Calculated properties

Compound, Symmetry, Case, Functional, Density of states within about 0.4 eV of the Fermi energy [states/eV per atom]
Au3 In3 Ni3 Pd1, "P3m1, trigonal", "neutral vacancy on the Au sublattice (V(Au)) (next to 3 Au, 3 In and 5 Ni), periodic cell with 30 atoms", r2SCAN+rVV10, 0.564
Ge2 La1 Ni1 Ru1, "I-4m2, tetragonal", "neutral La-on-Ru antisite (La(Ru)), periodic cell with 25 atoms", DFT-PBEsol, 0.565
Ga7AlN6P2, P3m1, "neutral Al interstitial, 48-atom cell", DFT-r2SCAN, 0.068
Pd1 Se1 Y2, "R-3m, rhombohedral", -, DFT-r2SCAN, 0.638